r2SCAN meta-GGA gives cubic HfIr7 in No. 225 (remark: metallic, and in good metals electrons carry most of the heat) an electronic thermal conductivity LσT at 300 K (Wiedemann–Franz) of 79 W m-1 K-1, a Pugh ratio (K/G) of 1.61, a longitudinal sound velocity of 5.35 km/s, a shear-wave speed cs of 3.12 km/s, a vm of 3.46 km/s, a Debye temperature of 420 K and a lower limit of lattice thermal conductivity of 1.1 W m-1 K-1.
r2SCAN meta-GGA gives Ti2Ni2Pt2ZnAl in P-4m2 a spectral position of the reflectivity minimum of 490 nm and a reflectance at the local minimum of the reflection spectrum of 45 %.
r2SCAN+rVV10 gives monoclinic Na3USn2Se6 in No. 12 a 4p-projected electron count per Se site in the occupied bands of 4.6 and a barycentre of the filled part of the Se 4p band referenced to the valence band edge Ev of -2.49 eV.
r2SCAN+rVV10 gives Li2CeSnCl8 in P-1 a hole effective mass at 4° from the c axis of 1.7 m_0 and a mh* at 18° from [110] of 10 m_0.